Calculated properties

DD-r²SCAN + one-dimensional multiphonon theory with HSE06 coupling run on 4H-SiC in P63mc, Mn on Si's site, on the hexagonal site of Si, net spin 2 μB at charge +1 and 3 μB at charge 0 (remark: other routes probably dominate; such values missed their lab check badly, and real capture can be far faster) finished: direct nonradiative multiphonon hole capture cross section at T = 300 K, initial charge state 0 = 3.7e-21 cm²
HSE06 + one-dimensional multiphonon theory run on InGaZnO₄ in P2/m, Rh atom occupying a Ga lattice site, ordered cation arrangement, net magnetization 0 μB (q = +2), 1 μB (q = +1) (remark: such values missed their lab check badly, and real capture can be far faster) finished: direct nonradiative multiphonon hole capture cross section at T = 300 K, initial charge state +1 = 3e-19 cm², direct nonradiative multiphonon hole capture cross section at T = 150 K, initial charge state +1 = 2.1e-20 cm², direct nonradiative multiphonon hole capture cross section at T = 450 K, initial charge state +1 = 1e-18 cm², hole trapping coefficient at 300 K via direct multiphonon emission, trap charge state +1 prior to capture = 2.4e-12 cm³/s, Ea of the hole-capture cross-section σp(T) around 300 K (initial charge state q = +1) = 0.09 eV